an extra Ir atom in amorphous SiO2 of ordinary density, built by bond switching, charge +1, mean over cells' lowest sites
functional: r²SCAN
remark: the glass is a bond-switching model
net atomic charge of Ir from Bader analysis: 0.42 e
total spin moment M$_{tot}$: 1 μB

P4mm KNbO$_3$(001) ferroelectric capacitor with NbO$_2$-terminated SrNbO$_3$(001) top and bottom electrodes in short circuit, 17 cation planes thick, ending in KO, cubic perovskite SrNbO3 strained to fit the film, started as one domain, polarity named as it started
functional: TASK on r2SCAN+rVV10 geometries
remark: not checked against measurements; the film split into two opposed domains, so its polarization and field are only means; sensitive to the k-mesh; carriers spilled into the film in r2SCAN+rVV10, so barriers and fields reflect a pinned band edge, not the interface; rough, as the potential in the film isn't linear
electric field across the film thickness (negative when opposing the polarisation): 0.1 MV/cm